Simulation summary

Within r2SCAN+D4, eulytite-type Bi$_4$Ge$_3$O$_{12}$ is found to have a computed E$_g$ (direct) of 4.23 eV. Experimentally, Bi4Ge3O12 (I-43d) has a band gap of 4.1 eV (eulytite, 298 K, approximate).
Within revPBE+D3, rhombohedral BiFeO$_3$ (R3c, no. 161) is found to have a computed E$_g$ (direct) of 1.06 eV.